r²SCAN+rVV10 with HSE06 band edges gives Fm-3m HfO2(111) on P42/mnm MgF2(100) a valence offset (film less substrate) of 3.06 eV and a conduction offset (film less substrate) of -1.14 eV.
r²SCAN+rVV10 predicts that a film of Cmcm NiB(010) on 4H SiC(10-10) (remark: this method failed a lab check: work of separation) has a work of separation of 2.78 J/m².
r²SCAN+rVV10 with HSE06 band edges gives the Pd(111)/single-layer MoS2 contact (remark: this method failed a lab check: a barrier's change between two contacts, against spectra) an electron barrier of 0.918 eV and a hole barrier of 1.159 eV.
r²SCAN+rVV10 gives a film of Fm-3m CaS(100) on I-42m Cu2CdGeSe4(001) a work of separation of 0.68 J/m², a shortest distance across of 2.27 Å and an interface dipole of -0.84 eV.
r²SCAN+rVV10 with HSE06 band edges predicts that I-42d ZnSnSb2(101) with a P63/mmc Ru(10-11) overlayer (remark: this method failed a lab check: a barrier's change between two metals on one substrate) has an electron barrier of 0.45 eV and a hole barrier of -0.09 eV.
r²SCAN+rVV10 with HSE06 band edges gives a PtTeS/W0.25Mo0.75S2 heterobilayer (remark: this method failed a lab check: barrier for holes) a hole barrier from the lower sheet into the upper of 0.282 eV.
dielectric-dependent PBE0 predicts that the Al0.6Si0.4O1.7–Si interface (remark: a learned potential made the glass; this method failed its lab check) has a calculated insulator gap of 8.141 eV.
r²SCAN with hybrid band edges predicts that the Sc0.8Y0.2O1.5–InGaAs2 interface (remark: a learned potential made the glass; this method failed its lab check) has an electron barrier of 2.884 eV and a hole barrier of 2.551 eV.